First-principles data

Q: What does r2SCAN give for W2HfSnS8 (C2/m) (remark: doubtful: the cell and its end members may not have kept one structure)?
A: The mixing energy relative to WSnS4 and WHfS4 in the Imma structure is -6.763 meV/atom.